{"formula": "VAu", "sg": "P21/m", "case": "(010) surface, 4.1 Å film", "xc": "PBEsol", "work function [eV]": 4.5}
{"formula": "Mn2Rh9Cu", "sg": "P4/mmm", "case": "neutral V_{Rh} (site 3 of 4), supercell size: 48 atoms", "xc": "r2SCAN", "remark": "doubtful", "net μ_spin per cell [μ_B]": 26.64}
{"formula": "BaAlSiF(100)", "sg": "P4/nmm", "case": "8.4 Å thick film", "xc": "HSE06", "IP [eV]": 3.6}
{"formula": "Ba2Sr8Mg(100)", "sg": "C2/m", "case": "8.3 Å thick film", "xc": "HSE12s", "calculated bandgap [eV]": 0.0}